First-principles data

| formula | symmetry | case | method | remark | result | measured |
|---|---|---|---|---|---|---|
| Ba2CdH6 | Fm-3m | on the lattice of Ba2MgH6 | HSE06 | - | computed smallest direct gap 2.576 eV | - |
| HgZn3STe3 | P3m1 | - | PBEsol | - | lowest optical phonon at the zone centre (negative if imaginary) 21.62 cm⁻¹ | - |
| Ti$_3$Cu$_4$Sn$_2$ | #189 | - | r2SCAN | - | density 7.389 g/cm³; mean distance to the nearest neighbour 2.514 Å; lattice constant a 6.399 Å; lattice constant c 4.025 Å; mean distance from the Sn site to its 9 nearest neighbours 2.723 Å | - |
| Hf2NbIn | P4/mmm | - | OFR2 | doubtful | mean Fermi velocity 3.764 10⁵ m/s | - |
| Fe3O4 | Fd-3m | - | LDA | doubtful: the run may have ended in a false, metastable or unconverged electronic or spin state | magnetic moment 0.86 μB per atom | saturation moment per atom = 0.581 μB (magnetite) |
| LiIrSe2 | R-3m | (11-20) in-plane biaxial strain of -1.5% | PET-OMAD-S (machine-learned potential) | - | energy relative to the unstrained cell 2.787 meV/atom; mean in-plane stress, positive in tension -1.644 GPa | - |
| Cs2Au2ZnHgTe4 | C222 | - | r2SCAN+D3(BJ)-ATM | - | formation energy -0.62 eV per atom | - |
| ordered Sn$_{0.25}$Ge$_{0.75}$ | #122 | - | PET-OMAD-S (machine-learned potential) | - | formation energy 0.03 eV per atom | - |
| Ge$_3$Si$_2$C | #156 | -1% equibiaxial strain in (10$\bar{1}$0) | HSE06 | - | density of states within about 0.2 eV of the Fermi level 0.037 states/eV per atom; energy relative to the unstrained cell 2.603 meV/atom; mean in-plane stress, positive in tension -2.325 GPa | - |
| B2 PdAl | #221 | +1.2% equibiaxial strain in (001) | EAM (force field) | without LO-TO splitting | highest zone-center phonon 236 cm⁻¹ | - |
| Sr4Sb2O | I4mm | - | LDA | - | hole mass (harmonic mean over directions) 0.258 m_e | - |
| AuLiCuPSe$_4$ | #82 | uniaxial [001] strain of +0.5% | r2SCAN | without LO-TO splitting | highest zone-center phonon 383 cm⁻¹ | - |
| YScIn2N4 | P4mm | - | PET-OMAD-S (machine-learned potential) | - | shear modulus (Hill average) 104.6 GPa; Young's modulus (Hill average) 259.7 GPa; elastic constant C11 303.1 GPa; elastic constant C12 66.06 GPa; elastic constant C13 120.3 GPa; elastic constant C33 290.4 GPa | - |
| TiIr | #221 | - | LDA | doubtful: it includes the strain energy of another functional's geometry | energy relative to the Cmmm structure 109.5 meV/atom | - |
| Sr2IrO3 | Immm | on the lattice of Ba2IrO3 | r2SCAN | - | computed band gap 0.00 eV | - |
| BaZnGa$_2$Mg | #119 | same cell size and shape as BaZnGa$_2$Al | PBEsol | - | phonon-limited resistivity at 300 K 19.0 μΩ cm | - |